OH-terminated α-cristobalite SiO<sub>2</sub>(101) with 4.9 single Si-OH groups per nm², band of the O-H stretch of hydrogen-bonded OH bonded to Si (the higher in wavenumber of 2 such; one mode per cell) at the reacting site after the step O-SiMe3* + SiH2(NEt2)2 → O-SiH2(NEt2)* + SiMe3(NEt2) (earlier: SiMe3(NMe2) binds at O-H and loses NMe2 as HNMe2), slab model with a cell area of 1.6 nm²; r2SCAN+rVV10 (remark: such values missed their lab check in r2SCAN+rVV10; the product may have lower forms); band position (harmonic approximation): 3560 cm⁻¹; vibrational wavenumber in the harmonic approximation with hydrogen exchanged for deuterium: 2594 cm⁻¹